DFT results

compound; symmetry; system; experimental value; theory; result
NbS7SeSn3; P3m1; In_Sn center (site 3 of 3), 1/9 substitution; -; rVV10; electronic DOS in a window of about ±0.4 eV centered on the Fermi energy 0.402 states/eV per atom
V3Al2C; P4132; Cd substituting for Al, 1 in 8; -; PET-MAD-S 1.6 (machine-learned potential); ΔE_sub 1.5 eV
Br2Cr; P4_2/mnm; -; Br2Cr (monoclinic, C2/m): formation enthalpy = -302.1 kJ/mol (298 K); PET-OMat-S+D3(BJ) (machine-learned potential); enthalpy of formation -0.9 eV atom⁻¹
BaIn2Ir; R3m; -; -; DFT-LDA; electronic DOS in a window of about ±0.4 eV centered on the Fermi energy 0.561 states/eV per atom